PET-MAD corrected by r2SCAN, by classical dynamics run on BaMg(CO3)2 (barium magnesium carbonate) [#166], temperature: 1620 finished: average linear CTE (300–1620 K, MD with a DFT-corrected MLIP) = 20.3 ×10⁻⁶ K⁻¹